First-principles data

When InBi2Te4 (R-3m) is calculated with r2SCAN+rVV10 (remark: metallic, and in good metals electrons carry most of the heat), the electronic thermal conductivity by Wiedemann Franz at 300 K (PBEsol + spin-orbit coupling) is 6.7 W/(m K), the bulk over shear modulus is 2.58, the longitudinal sound speed is 2.62 km/s, the transverse sound speed is 1.32 km/s, the mean sound speed is 1.48 km/s, the Debye temperature is 137 K and the minimum lattice thermal conductivity is 0.28 W/(m K).
When YCuSi2 (Cmcm) is calculated with r2SCAN (remark: metallic, and in good metals electrons carry most of the heat), the electronic thermal conductivity by Wiedemann Franz at 300 K is 37 W/(m K), the bulk over shear modulus is 1.63, the longitudinal sound speed is 6.33 km/s, the transverse sound speed is 3.68 km/s, the mean sound speed is 4.08 km/s, the Debye temperature is 474 K and the minimum lattice thermal conductivity is 1.2 W/(m K).
When NbS (I41md) is calculated with r2SCAN (remark: metallic, and in good metals electrons carry most of the heat), the electronic thermal conductivity by Wiedemann Franz at 300 K is 20 W/(m K), the bulk over shear modulus is 1.84, the longitudinal sound speed is 7.01 km/s, the transverse sound speed is 3.93 km/s, the mean sound speed is 4.38 km/s, the Debye temperature is 521 K and the minimum lattice thermal conductivity is 1.3 W/(m K).
When V2Pd2C (R-3m) is calculated with r2SCAN (remark: metallic, and in good metals electrons carry most of the heat), the electronic thermal conductivity by Wiedemann Franz at 300 K is 27 W/(m K), the bulk over shear modulus is 2.55, the longitudinal sound speed is 5.94 km/s, the transverse sound speed is 3.01 km/s, the mean sound speed is 3.38 km/s, the Debye temperature is 435 K and the minimum lattice thermal conductivity is 1.2 W/(m K).
When ScTiN2 (R-3m) is calculated with r2SCAN (remark: metallic, and in good metals electrons carry most of the heat), the electronic thermal conductivity by Wiedemann Franz at 300 K is 48 W/(m K), the bulk over shear modulus is 1.32, the longitudinal sound speed is 10.2 km/s, the transverse sound speed is 6.29 km/s, the mean sound speed is 6.94 km/s, the Debye temperature is 950 K and the minimum lattice thermal conductivity is 2.7 W/(m K).
When Ti2Zr2N3 (C2/m) is calculated with r2SCAN (remark: metallic, and in good metals electrons carry most of the heat), the electronic thermal conductivity by Wiedemann Franz at 300 K is 28 W/(m K), the bulk over shear modulus is 1.71, the longitudinal sound speed is 7.96 km/s, the transverse sound speed is 4.56 km/s, the mean sound speed is 5.07 km/s, the Debye temperature is 653 K and the minimum lattice thermal conductivity is 1.8 W/(m K).
When Zn3RuCa2 (R-3m) is calculated with r2SCAN (remark: metallic, and in good metals electrons carry most of the heat), the electronic thermal conductivity by Wiedemann Franz at 300 K is 18 W/(m K), the bulk over shear modulus is 2.34, the longitudinal sound speed is 4.62 km/s, the transverse sound speed is 2.41 km/s, the mean sound speed is 2.70 km/s, the Debye temperature is 303 K and the minimum lattice thermal conductivity is 0.75 W/(m K).
We ran r2SCAN on MnNi7 (Fm-3m) (remark: metallic, and in good metals electrons carry most of the heat) and found that its electronic thermal conductivity by Wiedemann Franz at 300 K (PBEsol) is 200 W/(m K), its bulk over shear modulus is 2.00, its longitudinal sound speed is 6.18 km/s, its transverse sound speed is 3.38 km/s, its mean sound speed is 3.77 km/s, its Debye temperature is 508 K and its minimum lattice thermal conductivity is 1.5 W/(m K).